Computed values

formula; symmetry; system; theory; remark; result
ordered Mg0.5Hg0.5O; R-3m; N_O; r2SCAN with HSE06 band edges; -; emission FWHM at 300 K for hole capture in charge state -1 0.44 eV
Cu2MgSiSe4; Pmn21; Cr_Mg; DD-RSH-CAM; -; emission FWHM at 300 K for hole capture in charge state -1 0.23 eV
Bi2INdO4; No. 123; substitutional Co on the Nd site; r2SCAN with HSE06 band edges; further charges may be stable; full width at half maximum of the emission band at 300 K for electron capture at charge 0 0.51 eV
IGZO; R3m; Bi_In; HSE06; further charges may be stable; emission FWHM at 300 K for hole capture in charge state 0 0.55 eV
BeZnGe2As4; I-4; v_Ge, 2b site (0, 0, 0.5); r2SCAN with HSE06 band edges; further charges may be stable; emission FWHM at 300 K for hole capture in charge state -3 0.17 eV
ordered Cd0.25Zn0.75Se; Amm2; v_Zn, at (0, 0, 0.5), Wyckoff 2a; r2SCAN+rVV10 with HSE06 band edges; further charges may be stable; full width at half maximum of the emission band at 300 K for electron capture at charge -1 0.34 eV
K4B10O15(OH)4; C2/c; O_i; r2SCAN with HSE06 band edges; -; full width at half maximum of the emission band at 300 K for electron capture at charge -1 0.91 eV
β-TaON; P21/c; interstitial Ta; HSE06; further charges may be stable; full width at half maximum of the emission band at 300 K for electron capture at charge +4 0.45 eV